With DFT (LDA), we obtain for (Ga,Sc):ZrO2, tetragonal P42/nmc, 3.12% Ga plus 3.12% Sc cation-site substitution with compensating vacancies on 1.56% of O sites (zero stress, one Zr30GaScO63 special quasirandom structure (SQS)) (remark: the same calculation in r2SCAN+rVV10 missed its lab check) a total energy difference with respect to the polar Pca2_1 polymorph of -15.4 meV per formula unit. With DFT (LDA), we obtain for tetragonal (P42/nmc) ZrO2 with Pb on 9.38% of the cation sites and compensating vacancies on 4.69% of the O sites (stress-free, one quasi-random Zr29Pb3O61 cell) (remark: the same calculation in r2SCAN+rVV10 missed its lab check; the tetragonal cell is distorted, and is tetragonal only on average) a total energy difference with respect to the polar Pca2_1 polymorph of -42.8 meV per formula unit. Calculations on Fe-doped orthorhombic Pbcn HfO2 with 12.5% of cation sites doped and charge-compensating O vacancies on 3.12% of O sites (zero stress, one Hf28Fe4O62 special quasirandom structure (SQS)) with DFT-r2SCAN (remark: not checked against measurements) yield a total energy difference with respect to the polar Pca2_1 polymorph of 17.0 meV per formula unit. With HSE06 on r2SCAN+rVV10 geometries, we obtain for antipolar orthorhombic (Pbca) ZrO2 with La on 12.5% of the cation sites and compensating vacancies on 3.12% of the O sites (stress-free, one quasi-random Zr28La4O62 cell) (remark: not checked against measurements; the polar phase is strongly distorted) a total energy difference with respect to the polar Pca2_1 polymorph of 6.5 meV per formula unit. With DFT (LDA), we obtain for (La,Al):HfO2, tetragonal P42/nmc, 3.12% La plus 3.12% Al cation-site substitution with compensating vacancies on 1.56% of O sites (zero stress, one Hf30LaAlO63 special quasirandom structure (SQS)) (remark: the same calculation in r2SCAN+rVV10 missed its lab check; the tetragonal cell is distorted, and is tetragonal only on average) a total energy difference with respect to the polar Pca2_1 polymorph of 2.0 meV per formula unit. With DFT-PBEsol, we obtain for antipolar o-Hf0.5Zr0.5O2 (Pbca) with 12.5% Bi cation substitution compensated by 3.12% vacancies on the O sublattice (zero stress, one Hf14Zr14Bi4O62 special quasirandom structure (SQS)) (remark: not checked against measurements) a total energy difference with respect to the polar Pca2_1 polymorph of -0.6 meV per formula unit. With r2SCAN+rVV10, we obtain for P21/c ZrO2 with 6.25% of the cations replaced by Mg, charge-balanced by O vacancies at 3.12% site concentration (zero stress, one Zr30Mg2O62 special quasirandom structure (SQS)) (remark: not checked against measurements) a total energy difference with respect to the polar Pca2_1 polymorph of -38.2 meV per formula unit. Calculations on P42/nmc HfO2 containing 12.5 cation% Ta and compensating cation vacancies on 3.12% of the cation sites (zero stress, one Hf27Ta4O64 special quasirandom structure (SQS)) with HSE06 on r2SCAN+rVV10 geometries (remark: the same calculation in r2SCAN+rVV10 missed its lab check; the tetragonal cell is distorted, and is tetragonal only on average) yield a total energy difference with respect to the polar Pca2_1 polymorph of 39.1 meV per formula unit. With DFT-PBEsol, we obtain for monoclinic (P21/c) HfO2 with Bi on 12.5% of the cation sites and compensating vacancies on 3.12% of the O sites (stress-free, one quasi-random Hf28Bi4O62 cell) (remark: not checked against measurements) a total energy difference with respect to the polar Pca2_1 polymorph of -26.3 meV per formula unit. With HSE06 on r2SCAN+rVV10 geometries, we obtain for P21/c ZrO2 with 12.5% of the cations replaced by B, charge-balanced by O vacancies at 3.12% site concentration (zero stress, one Zr28B4O62 special quasirandom structure (SQS)) (remark: not checked against measurements; the polar phase is strongly distorted) a total energy difference with respect to the polar Pca2_1 polymorph of -72.0 meV per formula unit. Calculations on antipolar o-ZrO2 (Pbca) with 6.25% Fe cation substitution compensated by 1.56% vacancies on the O sublattice (zero stress, one Zr30Fe2O63 special quasirandom structure (SQS)) with DFT (LDA) (remark: not checked against measurements) yield a total energy difference with respect to the polar Pca2_1 polymorph of -5.1 meV per formula unit. Calculations on m-Hf0.5Zr0.5O2 (space group P21/c) with substitutional Gd at 12.5% and Ti at 6.25% of cation sites plus charge-compensating vacancies at 3.12% of O sites (zero stress, one Hf13Zr13Gd4Ti2O62 special quasirandom structure (SQS)) with HSE06 on r2SCAN+rVV10 geometries (remark: not checked against measurements; the polar phase is strongly distorted) yield a total energy difference with respect to the polar Pca2_1 polymorph of -33.7 meV per formula unit. Calculations on antipolar o-Hf0.5Zr0.5O2 (Pbca) with 12.5% In cation substitution compensated by 3.12% vacancies on the O sublattice (zero stress, one Hf14Zr14In4O62 special quasirandom structure (SQS)) with r2SCAN+rVV10 (remark: not checked against measurements) yield a total energy difference with respect to the polar Pca2_1 polymorph of -13.1 meV per formula unit. With DFT-r2SCAN, we obtain for Al,Nb co-doped antipolar orthorhombic Pbca Hf0.5Zr0.5O2 with 12.5% Al and 12.5% Nb on the cation sites (zero stress, one Hf12Zr12Al4Nb4O64 special quasirandom structure (SQS)) (remark: not checked against measurements) a total energy difference with respect to the polar Pca2_1 polymorph of 36.5 meV per formula unit. Calculations on antipolar o-ZrO2 (Pbca) with 12.5% Ga cation substitution compensated by 3.12% vacancies on the O sublattice (zero stress, one Zr28Ga4O62 special quasirandom structure (SQS)) with r2SCAN+rVV10 (remark: not checked against measurements; the polar phase is strongly distorted) yield a total energy difference with respect to the polar Pca2_1 polymorph of 25.2 meV per formula unit. Calculations on Gd,F-codoped t-HfO2 (P42/nmc) with 3.12% Gd on the cation sublattice and 1.56% F on the anion sublattice (zero stress, one Hf31GdO63F special quasirandom structure (SQS)) with r2SCAN+rVV10 (remark: this method missed its lab check) yield a total energy difference with respect to the polar Pca2_1 polymorph of 77.9 meV per formula unit. With HSE06 on r2SCAN+rVV10 geometries, we obtain for aluminum-doped monoclinic ZrO2, S.G. P21/c, 6.25% cation-site doping, O-site vacancies 1.56% compensating and 3.12% uncompensated (zero stress, one Zr30Al2O61 special quasirandom structure (SQS)) (remark: not checked against measurements) a total energy difference with respect to the polar Pca2_1 polymorph of -24.8 meV per formula unit. Calculations on In,Nb co-doped antipolar orthorhombic Pbca HfO2 with 12.5% In and 12.5% Nb on the cation sites (zero stress, one Hf24In4Nb4O64 special quasirandom structure (SQS)) with DFT-r2SCAN (remark: not checked against measurements) yield a total energy difference with respect to the polar Pca2_1 polymorph of -11.1 meV per formula unit. With DFT-PBEsol, we obtain for t-phase HfO2 (P42/nmc) with 6.25% Be (cation-site basis) and 3.12% compensating O vacancies (O-site basis) (zero stress, one Hf30Be2O62 special quasirandom structure (SQS)) (remark: the same calculation in r2SCAN+rVV10 missed its lab check; the tetragonal cell is distorted, and is tetragonal only on average) a total energy difference with respect to the polar Pca2_1 polymorph of -15.3 meV per formula unit. With DFT-PBEsol, we obtain for antipolar orthorhombic (Pbca) ZrO2 with Si on 3.12% of the cation sites and uncompensated vacancies on 1.56% of the O sites (stress-free, one quasi-random Zr31SiO63 cell) (remark: not checked against measurements) a total energy difference with respect to the polar Pca2_1 polymorph of -0.9 meV per formula unit. With DFT-PBEsol, we obtain for Ce-substituted Hf0.5Zr0.5O2 with the tetragonal P42/nmc structure and an Ce cation fraction of 18.8% (zero stress, one Hf13Zr13Ce6O64 special quasirandom structure (SQS)) (remark: the same calculation in r2SCAN+rVV10 missed its lab check; the tetragonal cell is distorted, and is tetragonal only on average) a total energy difference with respect to the polar Pca2_1 polymorph of 2.8 meV per formula unit. With DFT (LDA), we obtain for t-phase (P42/nmc) HfO2 with Zr dopants on 25% of cation sites filling adjacent cation planes in turn, planes normal to b in the polar phase (unstrained Hf24Zr8O64 supercell) (remark: the same calculation in r2SCAN+rVV10 missed its lab check) a total energy difference with respect to the polar Pca2_1 polymorph of 53.7 meV per formula unit. With r2SCAN+rVV10, we obtain for P21/c Hf0.5Zr0.5O2 with 12.5% of the cations replaced by Sc, charge-balanced by O vacancies at 3.12% site concentration (zero stress, one Hf14Zr14Sc4O62 special quasirandom structure (SQS)) (remark: not checked against measurements) a total energy difference with respect to the polar Pca2_1 polymorph of -32.9 meV per formula unit. Calculations on co-substituted antipolar Pbca-ZrO2 with La at a cation fraction of 12.5% and F at an anion fraction of 6.25% (zero stress, one Zr28La4O60F4 special quasirandom structure (SQS)) with r2SCAN+rVV10 (remark: not checked against measurements) yield a total energy difference with respect to the polar Pca2_1 polymorph of -3.5 meV per formula unit.